Computed values

compound & symmetry & theory & frequency of the lowest Γ-point optical mode (negative values denote imaginary frequencies) [cm^-1] \\
\hline
Sc-Ti-Pt-Ga compound ScTiPtGa & P4mm, tetragonal & HSE12 & 97.45 \\